Compound  Symmetry  Method  Remark  Formation enthalpy [eV atom⁻¹]  observed
alpha-cesium hydrogen difluoride  -  PET-MAD-S 1.6 (machine-learned potential)  -  -2.42  formation enthalpy -923.8 kJ/mol (single crystal, 298 K)
TaWS2Se2  P-6m2  DFT-LDA  doubtful: it includes the strain energy of another functional's geometry  -0.88  -
cubic rubidium sodium tantalum oxide RbNaTa4O12  No. 216  DFT (PBEsol)  -  -2.48  -
SrEuSiGe3  Imm2  r2SCAN meta-GGA  doubtful: it includes the strain energy of another functional's geometry  -0.54  -